Simulation summary

magnesium orthosilicate (Mg2SiO4) (Fddd, no. 70), (010)-oriented surface, t_film = 9.3 Å | HSE06 | surface energy per unit area: 0.78 J m-2
Co3CuAl2 (11-20) surface (P3m1, no. 156), t_film = 7.8 Å | PET-OMat-S (machine-learned potential) | surface energy per unit area: 1.68 J m-2
LaPdAg2In4 (10-10) surface (R-3m, no. 166), t_film = 5.4 Å | r²SCAN+SOC (remark: doubtful: it includes the strain energy of another functional's geometry) | surface energy per unit area: 0.77 J m-2
ordered Ga0.5Al0.5P (11-20) surface (R-3m, no. 166), t_film = 9.6 Å | SG4 | surface energy per unit area: 0.94 J m-2
CuIn2AsTe2 (100) surface (I-4m2, no. 119), t_film = 8.7 Å | HSE06 (remark: doubtful: it includes the strain energy of another functional's geometry) | surface energy per unit area: 0.40 J m-2
L12 TiIr3 (311) surface (Pm-3m, no. 221), t_film = 6.9 Å | PBEsol | surface energy per unit area: 3.44 J m-2
HfTiMoNi (110) surface (P4mm, no. 99), t_film = 4.5 Å | PET-OMat-S (machine-learned potential) | surface energy per unit area: 1.90 J m-2
KAg3Te2 (110) surface (C2/m, no. 12), t_film = 13.0 Å | PET-OMat-S+D3(BJ) (machine-learned potential) | surface energy per unit area: 0.50 J m-2
Hf6CN2 (11-20) surface (P-31m, no. 162), t_film = 8.3 Å | PET-OMAD-S (machine-learned potential) | surface energy per unit area: 2.28 J m-2
Co5Pt6Ni (001) surface (Immm, no. 71), t_film = 16.9 Å | PBEsol | surface energy per unit area: 2.61 J m-2
CaZnGe (P63/mmc), (11-20) surface, 8.5 Å film | vdW-DF3-opt1 (remark: doubtful: it includes the strain energy of another functional's geometry) | surface energy per unit area: 1.15 J m-2
Pt4Sn (001) surface (Imma, no. 74), t_film = 22.0 Å | r²SCAN+SOC (remark: doubtful: it includes the strain energy of another functional's geometry) | surface energy per unit area: 1.75 J m-2